Task: estimate the r2SCAN+rVV10 result for the nickel disilicide (111)–ML platinum diselenide interface.
Answer: rigid work of separation 0.845 J m⁻², out-of-plane spacing between the 2D layer and the electrode 2.473 Å, WF of the contact 4.518 eV and shift of the vacuum level caused by the 2D overlayer 0.116 eV

Q: What does r2SCAN+rVV10 with HSE06 band edges give for the Td-WTe2–ML molybdenum disulfide interface (remark: this method failed a lab check: a barrier's change between two contacts, against spectra)?
A: The φBn is 0.464 eV and the φBp is 1.614 eV.

Q: What does r2SCAN meta-GGA give for the interface between LaPd3 and germanium(111)?
A: The interfacial energy σ is -0.27 J m⁻².

Q: What does r2SCAN with HSE06 band edges give for the interface between lanthanum hexaboride and diamond(111) (remark: this method failed its lab check)?
A: The φBn is 4.46 eV and the φBp is 0.83 eV.

Q: What does HSE06+SOC give for In0.3125Ga0.6875As0.25Sb0.75/InAs on InAs(001)?
A: The conduction-band edge of the second layer above that of the first layer is -0.553 eV, the valence-band edge of the first layer above that of the second layer is 0.539 eV, the computed bandgap of the first layer is 0.313 eV and the computed bandgap of the second layer is 0.300 eV.

Task: estimate the r2SCAN with hybrid band edges result for the interface between a-Ga0.7Al0.3O0.91N0.39 and 4H-SiC (remark: a learned potential made the glass).
Answer: valence-band edge of the semiconductor above that of the insulator 1.63 eV

Task: estimate the r2SCAN+rVV10 result for the aluminum(111)–baddeleyite-structured zirconia(001) interface (remark: this method failed its lab check).
Answer: W_sep 1.21 J m⁻², min(W_sep, 2γ_metal) 1.21 J m⁻² and contact angle 80 °

Q: What does r2SCAN+rVV10 give for C2/c yttrium orthosilicate (10-1) grown on R-3m copper aluminum oxide (01-12)?
A: The W_sep is 1.25 J m⁻², the minimum interfacial distance is 1.88 Å and the interface dipole barrier is -0.36 eV.